Computed values

HSE06 gives Cs4Dy3HoSe8 in R-3m, #166 (remark: 4f levels left out) a calculated band gap Eg of 2.56 eV. HSE06 predicts that Ca2YbSb2 in P-3m1, #164 has a calculated band gap Eg of 1.04 eV. HSE06 gives C6H16CoN10O8 in P-1, #2 a calculated band gap Eg of 4.93 eV. HSE06 gives CsK2PaF8 in I-4m2, #119 a calculated band gap Eg of 6.69 eV. HSE06 predicts that DyBiBr6 in C2, #5 (remark: 4f levels left out) has a calculated band gap Eg of 4.39 eV. r2SCAN predicts that Ca2Ag3Ge in Fmmm has a calculated band gap Eg of 0.00 eV. r2SCAN+U+rVV10 predicts that C2H12F4N2O2V in P21, #4 has a calculated band gap Eg of 2.43 eV. GW (G0W0@r2SCAN) predicts that B1 CsF has a calculated band gap Eg of 9.05 eV. Measurements on it find a band gap of 9.8 eV (rock salt, mostly low-temperature values). HSE06 predicts that Gd3CuGeS7 in P63, #173 has a calculated band gap Eg of 2.70 eV. HSE06 predicts that La3Ce2NpN6 in C2/m, #12 has a calculated band gap Eg of 0.00 eV. HSE06 predicts that BaRuOF4 in Pbcm, #57 has a calculated band gap Eg of 2.02 eV. HSE06 predicts that Sr6YCr(BO3)6 in R-3, #148 has a calculated band gap Eg of 5.37 eV. r2SCAN predicts that AgCrZrS4 in Cm, #8 has a calculated band gap Eg of 1.00 eV. r2SCAN predicts that DyAl3C3 in P63/mmc, #194 (remark: 4f levels left out) has a calculated band gap Eg of 0.12 eV. r2SCAN+rVV10 gives RbLiPaS3 in Cmcm, #63 a calculated band gap Eg of 0.81 eV. HSE06 gives Cs3U2Ge2O11 in P21/c a calculated band gap Eg of 3.10 eV. r2SCAN gives Y2Ni5Si3 in Ibam, #72 a calculated band gap Eg of 0.00 eV. HSE06 predicts that LiTi2N3 in Immm, #71 has a calculated band gap Eg of 1.00 eV. HSE06 gives KGdAuSe3 in Cmcm, #63 a calculated band gap Eg of 0.00 eV. r2SCAN+U predicts that langbeinite-type K2Be3Mn2F12 has a calculated band gap Eg of 4.65 eV. r2SCAN gives IrB in P63/mmc, #194 a calculated band gap Eg of 0.00 eV. HSE06 gives Rb3SrNi2F9 in P-3m1, #164 a calculated band gap Eg of 6.50 eV. HSE06 predicts that Eu2Fe2Ge2C in C2/m, #12 has a calculated band gap Eg of 0.00 eV. HSE06 predicts that Ag4(SO4)Te in P213, #198 has a calculated band gap Eg of 1.82 eV.